Within optB88-vdW//rev-vdW-DF2, surface decomposition of SiF3N(CH3)2* to SiF2N(CH3)2* + F* on the Si termination of Mo3Si(110) (remark: not checked against measurements) is found to have a reaction energy (each species adsorbed separately) of -0.72 eV.